Formula & Symmetry & Case & Method & Remark & Result \\
\hline
MgSbO2F & P21/m & +1% uniaxial deformation along [001] & r2SCAN+rVV10 & - & largest Mg–ligand distance in the first coordination shell 2.167 Å; average transverse strain -0.393 % \\
HfNb2TaN4 & P3m1 & - & PBEsol & - & E_f -1.42 eV atom⁻¹ \\
ordered Mo0.25W0.75 & P4/mmm & - & HSE06 & - & cell volume per atom 15.7 Å^3/atom \\
SrAg2Al3 & P6/mmm & - & PET-MAD-S 1.6 (machine-learned potential) & without LO-TO splitting & highest optical phonon frequency at Γ 318 cm⁻¹ \\
Ca5NbO6 & C2/m & -1.2% uniaxial strain along [100] & PET-OMat-S (machine-learned potential) & without LO-TO splitting & highest optical phonon frequency at Γ 428 cm⁻¹ \\
Mg2Cd3S3Te2 & R3m & -0.8% uniaxial deformation along [11-20] & r2SCAN & without LO-TO splitting & highest optical phonon frequency at Γ 368 cm⁻¹ \\
RbBaSrO6Br & R3m & - & r2SCAN & - & E_f -1.37 eV atom⁻¹ \\
HfCo2Cu & P4/mmm & in the unit cell of HfRh2Cu & optPBE-vdW & without LO-TO splitting & highest optical phonon frequency at Γ 189 cm⁻¹ \\
Rb2NaCe3S6 & C2/m & - & r2SCAN & - & cell volume per atom 28.8 Å^3/atom \\
HfGe3Zr4N2 & Fmmm & - & MACE-MPA-0 (machine-learned potential) & doubtful: it relaxed to a cell whose proportions differ from the given one's by over 8% & B0 110 GPa \\
Ti3C2As & P63/mmc & - & r2SCAN+D3(BJ) & - & cell volume per atom 12.0 Å^3/atom \\
HfRu2In & Fm-3m & - & rev-vdW-DF2 & - & E_f -0.40 eV atom⁻¹ \\